Calculated properties

compound & symmetry & case & method & remark & result & expt. \\
\hline
MnSbTe(001) & P2$_{1}$/c & 8.9 Å thick film & WC & doubtful & magnetic moment per atom 0.61 μB/atom & - \\
Zn$_{2}$AuPdSr$_{2}$ & Pmc2$_{1}$ & - & r²SCAN & - & formation energy from the elements -0.59 eV per atom & - \\
Rh$_{8}$Ti(110) & I4/mmm & 22.8 Å thick film & N12 & - & work function Φ 4.57 eV & - \\
PdCsC$_{2}$N$_{2}$Br & I4/mmm & - & r²SCAN & - & mass density 3.527 g cm⁻³; mean nearest-neighbor separation 1.939 angstrom; length of lattice vector a 7.213 angstrom; lattice parameter c 13.44 angstrom; average distance d$_{avg}$ from Pd to the 4 nearest atoms 1.969 angstrom & - \\
Y2Co3Rh & R-3m & - & SOGGA11 & not the ground state; doubtful & volume per atom 16.7 Å³/atom & - \\
Re$_{3}$MnCa$_{2}$O$_{16}$ & Cm & - & rVV10 & - & polycrystalline shear modulus in the Voigt-Reuss-Hill approximation 14.66 GPa; E$_{Hill}$ 36.57 GPa; highest Gamma-point phonon wavenumber of the calculated cell 985.4 cm⁻¹; ΔE$_{mix}$ vs. P-3m1 CaMn$_{2}$O$_{8}$ and P-3m1 CaRe$_{2}$O$_{8}$ 1.244 meV atom⁻¹; Poisson's ratio ν$_{H}$ in the Hill approximation 0.247; longitudinal wave velocity of the polycrystalline aggregate 3.093 km/s & - \\
Y4SeS2 & R-3m & - & PET-OMAD-S (machine-learned potential) & - & polycrystalline shear modulus in the Voigt-Reuss-Hill approximation 38.45 GPa; E$_{Hill}$ 98.22 GPa; C11 124.7 GPa; C12 29.71 GPa; C13 58.99 GPa; C33 120.4 GPa & - \\
Ag4Cu & Cmcm & (100) surface, 7.9 Å film & DFT-LDA & - & work function Φ 4.40 eV & - \\
face-centered cubic Au(10-11) & - & 12.1 Å thick film & rev-vdW-DF2 & doubtful & work function Φ 5.39 eV & Au (Fm-3m): work function = 5.28 eV (contact potential difference) \\
Pt$_{2}$La$_{2}$Ca & P4/mbm & - & MACE-MPA-0 (machine-learned potential) & - & compression modulus 63 GPa & - \\
Au$_{2}$NiLa$_{2}$(010) & C2/m & 6.0 Å thick film & HSE & doubtful: it includes the strain energy of another functional's geometry & E$_{surf}$ 1.05 J m⁻² & - \\
C15 TiCo2 & Fd-3m & Hf substituting for Co, 1 in 16 & r²SCAN+rVV10 & - & substitutional energy 0.95 eV & - \\
Ba$_{2}$CN$_{2}$I$_{2}$(010) & C2/m & 4.7 Å thick film & HSE & - & mean nearest-neighbor separation 2.243 angstrom; slab thickness between the outermost nuclei 3.495 angstrom; shortest nearest-neighbor distance 1.226 angstrom & - \\
Ti$_{5}$W$_{3}$Si$_{8}$ & Pmm2 & neutral titanium vacancy defect (site 3 of 3), periodic cell with 32 atoms & optB88-vdW & - & electronic DOS in a window of about ±0.4 eV centered on the Fermi energy 0.591 states/eV per atom & - \\
Bi$_{3}$ZnMg$_{3}$K & R3m & - & PET-OMat-S (machine-learned potential) & - & formation energy from the elements -0.21 eV per atom & - \\
RuFe$_{5}$Ti$_{3}$Si$_{3}$ & Imm2 & - & GGA-PBEsol & - & polycrystalline shear wave velocity 4.548 km/s; θ$_{D}$ from elastic constants 665.9 K & - \\
LaIr3Pt2 & P6/mmm & Ba substituting for La, 1 in 6 & r²SCAN & doubtful & substitutional energy 2.34 eV & - \\
Bi$_{2}$SrBaLi$_{2}$ & C2/m & - & GGA-PBEsol & - & compression modulus 31 GPa & - \\
Ca$_{3}$SbBr$_{3}$ & Pm-3m & neutral antimony antisite on the bromine site, periodic cell with 28 atoms & HISS & doubtful & computed largest spacing between adjacent energy levels near the Fermi level 1.073 eV & - \\
MoV(010) & Pmmn & 13.0 Å thick film & HSE & - & electronic DOS in a window of about ±0.2 eV centered on the Fermi energy 0.706 states/eV per atom & - \\
MgNiP & P4/nmm & (100) surface, 11.3 Å film & PBEsol+DMFT & - & maximum long-time d-shell magnetic moment in the paramagnetic phase 0.102 μB; highest instantaneous on-site magnetic moment of the d electrons 0.958 μB; mass enhancement factor 1.248 & - \\
C15 Co$_{2}$Nb & - & - & PBEsol+DMFT & - & maximum long-time d-shell magnetic moment in the paramagnetic phase 0.257 μB; highest instantaneous on-site magnetic moment of the d electrons 1.755 μB & - \\
Bi$_{3}$Tl$_{4}$Na$_{4}$Cs$_{4}$Sb & R3m & - & r²SCAN & - & volume per atom 41.0 Å³/atom & - \\
Pt$_{4}$Y$_{3}$Ge$_{4}$ & C2/m & neutral platinum vacancy defect, periodic cell with 33 atoms & GGA-PBEsol & - & electronic DOS in a window of about ±0.4 eV centered on the Fermi energy 0.430 states/eV per atom & - \\